Computed values

With r2SCAN+rVV10 on rev-vdW-DF2 geometries, we obtain for an ordered monolayer of the sulfonic acid C6H6O3S (R-SO3H → RSO3* + H*, R = phenyl, H* on a surface anion) on bare tetragonal SrTiO3(001), SrO-ended (3.3 × 10¹⁴ molecules/cm², 1 per cell) (remark: this kind of calculation missed its lab check; such changes were mostly too negative) a change in work function on coating (the step in the vacuum level, with no band bending) of 1.06 eV.

Calculations on an ordered monolayer of the thiol C18H38S (R-SH → RS* + ½ H2, R = octadecyl) on bare θ-TaN(0001), ending in Ta (3.84 × 10¹⁴ molecules/cm², 2 per cell) with rev-vdW-DF2 (remark: this kind of calculation missed its lab check; such changes were mostly too negative) yield a change in work function on coating of -1.90 eV.

With BEEF-vdW on rev-vdW-DF2 geometries, we obtain for an ordered monolayer of the sulfonic acid C6H6O3S (R-SO3H → RSO3* + ½ H2, R = phenyl) on Pt(111) (clean surface) (4.28 × 10¹⁴ molecules/cm², 2 per cell) (remark: this kind of calculation missed its lab check; such changes were mostly too negative; includes a rearrangement of the surface) a change in work function on coating of -2.62 eV.

With BEEF-vdW on rev-vdW-DF2 geometries, we obtain for an ordered monolayer of the phosphonic acid C11H26NO3P (R-PO(OH)2 → RPO3H* + ½ H2, R = 11-aminoundecyl) on Al(111) (clean surface) (3.63 × 10¹⁴ molecules/cm², 1 per cell) (remark: this kind of calculation missed its lab check; such changes were mostly too negative; a thicker slab binds a little more weakly) a change in work function on coating of -2.25 eV.

Calculations on an ordered monolayer of the phosphonic acid C2H7O3P (R-PO(OH)2 → RPO3H* + H*, R = ethyl, H* on a surface anion) on clean wz-ZnO(10-10) surface (2.39 × 10¹⁴ molecules/cm², 2 per cell) with rev-vdW-DF2 (remark: this kind of calculation missed its lab check; such changes were mostly too negative; protons moved, so the layer isn't quite the equation's product) yield a change in work function on coating (the step in the vacuum level, with no band bending) of -0.19 eV.

Calculations on an ordered monolayer of the amine C4H11N (R-NH2 → RNH2*, R = butyl) on bare Re(0001) (4.36 molecules per nm², 2 per cell) with r2SCAN+rVV10 on rev-vdW-DF2 geometries (remark: this kind of calculation missed its lab check; such changes were mostly too negative) yield a change in work function on coating of -2.93 eV.

Calculations on an ordered monolayer of the phosphonic acid C11H26NO3P (R-PO(OH)2 → RPO3H* + ½ H2, R = 11-aminoundecyl) on Ag(111) (clean surface) (4.63 × 10¹⁴ molecules/cm², 1 per cell) with r2SCAN+rVV10 on rev-vdW-DF2 geometries (remark: this kind of calculation missed its lab check; such changes were mostly too negative) yield a change in work function on coating of -1.60 eV.

With rev-vdW-DF2, we obtain for an ordered monolayer of the carboxylic acid C7HF5O2 (R-COOH → RCOO* + H*, R = pentafluorophenyl, H* on a surface anion) on pristine (10-10) face of GaN (4.06 × 10¹⁴ molecules/cm², 2 per cell) (remark: this kind of calculation missed its lab check; such changes were mostly too negative) a change in work function on coating (the step in the vacuum level, with no band bending) of 0.41 eV.

With r2SCAN+rVV10 on rev-vdW-DF2 geometries, we obtain for an ordered monolayer of the phosphonic acid C18H39O3P (R-PO(OH)2 → RPO3H* + ½ H2, R = octadecyl) on W(110) (clean surface) (4.72 × 10¹⁴ molecules/cm², 1 per cell) (remark: this kind of calculation missed its lab check; such changes were mostly too negative) a change in work function on coating of -3.25 eV.

With r2SCAN+rVV10 on rev-vdW-DF2 geometries, we obtain for an ordered monolayer of the carboxylic acid C13H26O2 (R-COOH → RCOO* + H*, R = dodecyl, H* on a surface anion) on bare rutile GeO2(110) (4.2 molecules per nm², 3 per cell) (remark: this kind of calculation missed its lab check; sensitive to the slab's thickness; such changes were mostly too negative; protons moved, so the layer isn't quite the equation's product) a change in work function on coating (the step in the vacuum level, with no band bending) of -2.56 eV.

With rev-vdW-DF2, we obtain for an ordered monolayer of the alcohol C8H18O (R-OH → RO* + ½ H2, R = octyl) on pristine (110) face of NiAl (4.33 × 10¹⁴ molecules/cm², 1 per cell) (remark: this kind of calculation missed its lab check; such changes were mostly too negative) a change in work function on coating of -1.92 eV.

Calculations on an ordered monolayer of the phosphonic acid C12H24F3O3P (R-PO(OH)2 → RPO3H* + H*, R = 12,12,12-trifluorododecyl, H* on a surface anion) on pristine (10-10) face of AlN (4.32 × 10¹⁴ molecules/cm², 2 per cell) with BEEF-vdW on rev-vdW-DF2 geometries (remark: this kind of calculation missed its lab check; such changes were mostly too negative; protons moved, so the layer isn't quite the equation's product; the molecules pull a cation off the surface, and may etch it) yield a change in work function on coating (the step in the vacuum level, with no band bending) of 0.77 eV.

Calculations on an ordered monolayer of the amine C4H11N (R-NH2 → RNH2*, R = butyl) on pristine (0001) surface of hexagonal La$_2$O$_3$ (2.99 × 10¹⁴ molecules/cm², 2 per cell) with rev-vdW-DF2 (remark: this kind of calculation missed its lab check; such changes were mostly too negative) yield a change in work function on coating (the step in the vacuum level, with no band bending) of -1.18 eV.

Calculations on an ordered monolayer of the amine C6H7N (R-NH2 → RNH2*, R = phenyl) on Cu(100) (clean surface) (3.94 × 10¹⁴ molecules/cm², 2 per cell) with BEEF-vdW on rev-vdW-DF2 geometries (remark: this kind of calculation missed its lab check; such changes were mostly too negative; not every molecule is bonded to the surface) yield a change in work function on coating of -1.06 eV.